- C diffusion into the Ir(111) surface, 1.7 C atoms/nm², from its most stable site on the surface to that up to 2.15 Å deep: r2SCAN+rVV10 on rescaled rev-vdW-DF2 geometries overall barrier height excluding zero-point energy 1.85 eV
- orthorhombic Si2CN4 (silicon carbodiimide nitride) [Aea2], sulfur replacing nitrogen, on the 8b site with 1 C neighbours at a mean 1.21 Å: G0W0@r2SCAN + r2SCAN relaxation energies (remark: the host's gap may be too narrow; not converged with the cell's size; not checked against measurements) trap level Et − Ev (+1/0) 3.27 eV, acceptor ionization energy (0/-1) 4.34 eV